Simulation summary

bare W(110), reaction MoCl5 → MoCl4* + Cl* at a full inhibitor layer of 1,3-diisopropylimidazol-2-ylidene (bound by IiPr → C9H15N2* + ½ H2; 1.3 per nm²), less one molecule per cell,, 1.48 nm² cell by rev-vdW-DF2//r²SCAN+rVV10 (remark: not checked against measurements) → reaction energy (from the separated reactants to the adsorbed products) -6.44 eV
detachment of CH2CHCCH2 from surface-bound Ir(CH2CHCCH2), with both CH2CHCCH2 and Ir staying adsorbed, on Ir(211) by RPBE//rev-vdW-DF2 (remark: this method puts whole depositions too far uphill) → reaction energy (each species adsorbed separately) 0.05 eV
amorphous SiO2 with 4.1 OH/nm², reaction O-[C3H9Si]* + HfCp2Cl2 → O-Hf(C5H5)2Cl* + [C3H9Si]Cl (HfCp2Cl2 = dichlorobis(cyclopentadienyl)hafnium) at a full inhibitor layer of (dimethylamino)trimethylsilane (bound by SiMe3(NMe2) + H* → SiC3H9* + C2H7N; 2.8 per nm²), 1.45 nm² cell by optB88-vdW//r²SCAN+rVV10 (remark: not checked against measurements; one patch of a glass that a learned potential made; the slab has a lower form) → reaction energy (from the separated reactants to the adsorbed products) 0.08 eV, reaction energy (from the separated reactants to the separated products) 0.34 eV
CH2C(C)O* dissociation to CHC(C)O* + H* at the (110) surface of molybdenum by r²SCAN+rVV10//rev-vdW-DF2 (remark: not checked against measurements) → reaction energy (each species adsorbed separately) 0.02 eV